DFT results

We ran PBEsol on rescaled r2SCAN geometries on a free-standing 1.45 nm thick (010) film of PtSi in Pnma (8 atomic layers, 300 K, current along [100]) (remark: not checked against measurements) and found that its ballistic Landauer conductance per width is 8.02 G₀/nm, its ballistic conductance per unit cross-sectional area is 0.432 ×10¹⁵ S/m², its conductance per unit cross section relative to bulk in the ballistic limit is 0.960 and its conductivity normalised by its bulk value at the same constant τ is 0.591.
When a suspended (001)-oriented film, 0.57 nm in thickness, of tetragonal TaP in #109 (4 atomic planes, different top and bottom terminations (top: Ta), ordered array of 9 F adatoms per nm² on the upper surface, at 300 K, current flow in the better-conducting in-plane ⟨100⟩ direction) is calculated with DFT-r2SCAN (remark: not checked against measurements), the ballistic Landauer conductance per width is 5.77 G₀/nm, the ballistic conductance per unit cross-sectional area is 0.785 ×10¹⁵ S/m², the conductance per unit cross section relative to bulk in the ballistic limit is 15.4 and the conductivity normalised by its bulk value at the same constant τ is 13.0.
We ran PBEsol on rescaled r2SCAN geometries on a suspended (100)-oriented film, 1.12 nm in thickness, of orthorhombic PdSi in #62 (atomic layers: 16, termination: Si on Pd (both faces), unrelaxed first interlayer spacing: 0.97 Å, temperature: 300 K, current direction: [001]) (remark: not checked against measurements) and found that its ballistic conductance per unit width at E − E<sub>F</sub> = -0.2 eV is 3.63 G₀/nm, its ballistic conductance per unit width at E − E<sub>F</sub> = -0.1 eV is 4.48 G₀/nm, its ballistic conductance per unit width at E − E<sub>F</sub> = +0.1 eV is 6.25 G₀/nm and its ballistic conductance per unit width at E − E<sub>F</sub> = +0.2 eV is 6.67 G₀/nm.
We ran PBEsol on rescaled r2SCAN geometries on a suspended (110)-oriented film, 1.25 nm in thickness, of cubic PtAl<sub>2</sub> in #225 (conduction along [1-10] at 300 K, 6 atomic planes thick) (remark: not checked against measurements) and found that its ballistic Landauer conductance per width is 10.4 G₀/nm, its ballistic conductance per unit cross-sectional area is 0.645 ×10¹⁵ S/m², its conductance per unit cross section relative to bulk in the ballistic limit is 0.724 and its conductivity normalised by its bulk value at the same constant τ is 0.525.
We ran PBEsol on rescaled r2SCAN geometries on a suspended (0001)-oriented film, 3.94 nm in thickness, of hexagonal Ti in #194 (conduction along [1-100] at 300 K, 17 atomic planes thick) (remark: not checked against measurements; functionals differ widely on its moments) and found that its ballistic conductance per unit width at E − E<sub>F</sub> = -0.2 eV is 32.3 G₀/nm, its ballistic conductance per unit width at E − E<sub>F</sub> = -0.1 eV is 33.2 G₀/nm, its ballistic conductance per unit width at E − E<sub>F</sub> = +0.1 eV is 40.9 G₀/nm and its ballistic conductance per unit width at E − E<sub>F</sub> = +0.2 eV is 51.9 G₀/nm.
We ran DFT-r2SCAN on a suspended (110)-oriented film, 1.78 nm in thickness, of cubic ZrN in #225 (conduction along [1-10] at 300 K, 11 atomic planes thick) (remark: not checked against measurements; magnetic here, unlike the bulk, perhaps spuriously) and found that its ballistic Landauer conductance per width is 19.1 G₀/nm, its ballistic conductance per unit cross-sectional area is 0.829 ×10¹⁵ S/m², its conductance per unit cross section relative to bulk in the ballistic limit is 0.735, its conductivity normalised by its bulk value at the same constant τ is 0.500 and its relative contribution of the majority spin channel to the total ballistic conductance is 50 %.
When a suspended (111)-oriented film, 0.87 nm in thickness, of orthorhombic TiSi<sub>2</sub> in #70 (a < b < c setting, 14 atomic layers, Si-terminated on both faces with the cut 0.28 Å above the next Si layer, ordered O adlayer of 4.4 atoms/nm² on the top face, 300 K, current along [10-1]) is calculated with DFT-r2SCAN (remark: not checked against measurements; partly reconstructed from the ideal cut), the ballistic conductance per unit width at E − E<sub>F</sub> = -0.2 eV is 4.00 G₀/nm, the ballistic conductance per unit width at E − E<sub>F</sub> = -0.1 eV is 3.99 G₀/nm, the ballistic conductance per unit width at E − E<sub>F</sub> = +0.1 eV is 3.25 G₀/nm and the ballistic conductance per unit width at E − E<sub>F</sub> = +0.2 eV is 3.22 G₀/nm.
When a suspended (110)-oriented film, 1.75 nm in thickness, of cubic HfN in #225 (conduction along [001] at 300 K, 11 atomic planes thick) is calculated with PBEsol on rescaled r2SCAN geometries (remark: not checked against measurements), the ballistic conductance per unit width at E − E<sub>F</sub> = -0.2 eV is 18.2 G₀/nm, the ballistic conductance per unit width at E − E<sub>F</sub> = -0.1 eV is 19.4 G₀/nm, the ballistic conductance per unit width at E − E<sub>F</sub> = +0.1 eV is 19.9 G₀/nm and the ballistic conductance per unit width at E − E<sub>F</sub> = +0.2 eV is 20.1 G₀/nm.
When a suspended (0001)-oriented film, 1.19 nm in thickness, of hexagonal Co in #194 (6 atomic planes, ordered array of 9.6 N adatoms per nm² on the upper surface, at 300 K, current flow in the [11-20] direction) is calculated with DFT-PBEsol (remark: not checked against measurements), the ballistic Landauer conductance per width is 14.3 G₀/nm, the ballistic conductance per unit cross-sectional area is 0.931 ×10¹⁵ S/m², the conductance per unit cross section relative to bulk in the ballistic limit is 0.834, the conductivity normalised by its bulk value at the same constant τ is 0.599 and the relative contribution of the majority spin channel to the total ballistic conductance is 44 %.
We ran PBEsol on rescaled r2SCAN geometries on a suspended (100)-oriented film, 1.75 nm in thickness, of cubic CoSi in #198 (32 at. layers, each face Co/Si-term. and cut 0.87 Å above next Co/Si layer, ordered O(ads) on top face, 5.2 at./nm², T = 300 K, I ∥ higher-conductance in-plane <100>) (remark: not checked against measurements) and found that its ballistic Landauer conductance per width is 4.82 G₀/nm, its ballistic conductance per unit cross-sectional area is 0.213 ×10¹⁵ S/m², its conductance per unit cross section relative to bulk in the ballistic limit is 2.81, its conductivity normalised by its bulk value at the same constant τ is 2.08 and its relative contribution of the majority spin channel to the total ballistic conductance is 50 %.
When a free-standing 0.37 nm thick (010) film of Ni2Si in Pnma (2 atomic layers, 300 K, current along [100]) is calculated with PBEsol on rescaled r2SCAN geometries (remark: not checked against measurements), the ballistic Landauer conductance per width is 7.21 G₀/nm, the ballistic conductance per unit cross-sectional area is 1.51 ×10¹⁵ S/m², the conductance per unit cross section relative to bulk in the ballistic limit is 2.20 and the conductivity normalised by its bulk value at the same constant τ is 1.87.
When a suspended (101)-oriented film, 0.75 nm in thickness, of tetragonal CuAl<sub>2</sub> in #140 (12 atomic planes, both sides ending in Al 0.34 Å above the adjacent Cu plane as cut, ordered F overlayer adsorbed on the upper side at 4.3 atoms nm⁻², current in the [1-1-1] direction at 300 K) is calculated with RPBE on rescaled r2SCAN geometries (remark: not checked against measurements), the ballistic conductance per unit width at E − E<sub>F</sub> = -0.2 eV is 5.01 G₀/nm, the ballistic conductance per unit width at E − E<sub>F</sub> = -0.1 eV is 5.29 G₀/nm, the ballistic conductance per unit width at E − E<sub>F</sub> = +0.1 eV is 4.96 G₀/nm and the ballistic conductance per unit width at E − E<sub>F</sub> = +0.2 eV is 4.31 G₀/nm.
When a suspended (111)-oriented film, 0.64 nm in thickness, of cubic TaC in #225 (5 atomic layers, Ta-terminated on both sides, T = 300 K, transport along [10-1]) is calculated with PBEsol + non-self-consistent spin-orbit coupling on rescaled r2SCAN geometries (remark: not checked against measurements), the ballistic conductance per unit width at E − E<sub>F</sub> = -0.2 eV is 9.03 G₀/nm, the ballistic conductance per unit width at E − E<sub>F</sub> = -0.1 eV is 9.42 G₀/nm, the ballistic conductance per unit width at E − E<sub>F</sub> = +0.1 eV is 6.07 G₀/nm and the ballistic conductance per unit width at E − E<sub>F</sub> = +0.2 eV is 5.75 G₀/nm.
We ran DFT-r2SCAN on a suspended (100)-oriented film, 1.41 nm in thickness, of cubic Mo<sub>3</sub>Si in #223 (11-layer slab, Mo/Si-terminated on both sides, transport along the lower-conductivity in-plane <100> direction at 300 K) (remark: not checked against measurements) and found that its ballistic conductance per unit width at E − E<sub>F</sub> = -0.2 eV is 11.3 G₀/nm, its ballistic conductance per unit width at E − E<sub>F</sub> = -0.1 eV is 12.9 G₀/nm, its ballistic conductance per unit width at E − E<sub>F</sub> = +0.1 eV is 13.1 G₀/nm and its ballistic conductance per unit width at E − E<sub>F</sub> = +0.2 eV is 13.1 G₀/nm.
When a suspended (110)-oriented film, 0.65 nm in thickness, of tetragonal Ru<sub>2</sub>Al<sub>3</sub> in #139 (conduction along [1-1-1] at 300 K, 3 atomic planes thick) is calculated with PBEsol on rescaled r2SCAN geometries (remark: not checked against measurements), the ballistic Landauer conductance per width is 4.75 G₀/nm, the ballistic conductance per unit cross-sectional area is 0.564 ×10¹⁵ S/m², the conductance per unit cross section relative to bulk in the ballistic limit is 1.70 and the conductivity normalised by its bulk value at the same constant τ is 1.55.
We ran DFT-r2SCAN on a suspended (11-20)-oriented film, 1.4 nm in thickness, of trigonal Ni<sub>2</sub>Al<sub>3</sub> in #164 (conduction along [1-100] at 300 K, 7 atomic planes thick) (remark: not checked against measurements) and found that its ballistic Landauer conductance per width is 10.6 G₀/nm, its ballistic conductance per unit cross-sectional area is 0.584 ×10¹⁵ S/m², its conductance per unit cross section relative to bulk in the ballistic limit is 1.02 and its conductivity normalised by its bulk value at the same constant τ is 0.704.
We ran DFT-r2SCAN on a suspended (111)-oriented film, 0.43 nm in thickness, of cubic OsAl in #221 (5 atomic layers, Al-terminated on both sides, T = 300 K, transport along [1-21]) (remark: not checked against measurements; magnetic here, unlike the bulk, perhaps spuriously; functionals differ widely on its moments) and found that its ballistic conductance per unit width at E − E<sub>F</sub> = -0.2 eV is 3.46 G₀/nm, its ballistic conductance per unit width at E − E<sub>F</sub> = -0.1 eV is 4.06 G₀/nm, its ballistic conductance per unit width at E − E<sub>F</sub> = +0.1 eV is 5.69 G₀/nm and its ballistic conductance per unit width at E − E<sub>F</sub> = +0.2 eV is 5.15 G₀/nm.
We ran RPBE on rescaled r2SCAN geometries on a free-standing 3.01 nm thick (111) film of TiAl in P4/mmm (indices of the four-atom cell, 13 atomic layers, 300 K, current along [11-2]) (remark: not checked against measurements; functionals differ widely on its moments) and found that its ballistic Landauer conductance per width is 18.2 G₀/nm, its ballistic conductance per unit cross-sectional area is 0.464 ×10¹⁵ S/m², its conductance per unit cross section relative to bulk in the ballistic limit is 0.582, its conductivity normalised by its bulk value at the same constant τ is 0.387 and its relative contribution of the majority spin channel to the total ballistic conductance is 55 %.
When a free-standing 1.17 nm thick (112) film of Al3Hf in I4/mmm (D022 structure, 5 atomic layers, 300 K, current along [1-10]) is calculated with PBEsol + non-self-consistent spin-orbit coupling on rescaled r2SCAN geometries (remark: not checked against measurements), the ballistic conductance per unit width at E − E<sub>F</sub> = -0.2 eV is 4.86 G₀/nm, the ballistic conductance per unit width at E − E<sub>F</sub> = -0.1 eV is 4.43 G₀/nm, the ballistic conductance per unit width at E − E<sub>F</sub> = +0.1 eV is 5.42 G₀/nm and the ballistic conductance per unit width at E − E<sub>F</sub> = +0.2 eV is 5.13 G₀/nm.
We ran DFT-r2SCAN on a free-standing 0.64 nm thick (100) film of W2N in I41/amd (3 atomic layers, 300 K, current along [010]) (remark: not checked against measurements) and found that its ballistic Landauer conductance per width is 5.65 G₀/nm, its ballistic conductance per unit cross-sectional area is 0.679 ×10¹⁵ S/m², its conductance per unit cross section relative to bulk in the ballistic limit is 0.772 and its conductivity normalised by its bulk value at the same constant τ is 0.692.
We ran PBEsol on rescaled r2SCAN geometries on a suspended (0001)-oriented film, 1.12 nm in thickness, of hexagonal Re in #194 (conduction along [11-20] at 300 K, 5 atomic planes thick) (remark: not checked against measurements) and found that its ballistic conductance per unit width at E − E<sub>F</sub> = -0.2 eV is 17.9 G₀/nm, its ballistic conductance per unit width at E − E<sub>F</sub> = -0.1 eV is 18.2 G₀/nm, its ballistic conductance per unit width at E − E<sub>F</sub> = +0.1 eV is 19.0 G₀/nm and its ballistic conductance per unit width at E − E<sub>F</sub> = +0.2 eV is 19.1 G₀/nm.
When a suspended (110)-oriented film, 4.09 nm in thickness, of tetragonal WSi<sub>2</sub> in #139 (conduction along [1-10] at 300 K, 18 atomic planes thick) is calculated with PBEsol on rescaled r2SCAN geometries (remark: not checked against measurements), the ballistic conductance per unit width at E − E<sub>F</sub> = -0.2 eV is 12.1 G₀/nm, the ballistic conductance per unit width at E − E<sub>F</sub> = -0.1 eV is 11.6 G₀/nm, the ballistic conductance per unit width at E − E<sub>F</sub> = +0.1 eV is 13.8 G₀/nm and the ballistic conductance per unit width at E − E<sub>F</sub> = +0.2 eV is 13.1 G₀/nm.
When a suspended (100)-oriented film, 0.69 nm in thickness, of tetragonal NbAs in #109 (4 atomic planes, ordered array of 2.4 F adatoms per nm² on the upper surface, at 300 K, current flow in the [001] direction) is calculated with PBEsol on rescaled r2SCAN geometries (remark: not checked against measurements; a slightly lower magnetic state may exist), the ballistic conductance per unit width at E − E<sub>F</sub> = -0.2 eV is 0.984 G₀/nm, the ballistic conductance per unit width at E − E<sub>F</sub> = -0.1 eV is 1.47 G₀/nm, the ballistic conductance per unit width at E − E<sub>F</sub> = +0.1 eV is 1.95 G₀/nm and the ballistic conductance per unit width at E − E<sub>F</sub> = +0.2 eV is 1.76 G₀/nm.
When a suspended (11-20)-oriented film, 0.64 nm in thickness, of hexagonal Al<sub>3</sub>Ir in #194 (conduction along [0001] at 300 K, 3 atomic planes thick) is calculated with PBEsol + non-self-consistent spin-orbit coupling on rescaled r2SCAN geometries (remark: not checked against measurements), the ballistic conductance per unit width at E − E<sub>F</sub> = -0.2 eV is 2.97 G₀/nm, the ballistic conductance per unit width at E − E<sub>F</sub> = -0.1 eV is 2.79 G₀/nm, the ballistic conductance per unit width at E − E<sub>F</sub> = +0.1 eV is 3.19 G₀/nm and the ballistic conductance per unit width at E − E<sub>F</sub> = +0.2 eV is 2.78 G₀/nm.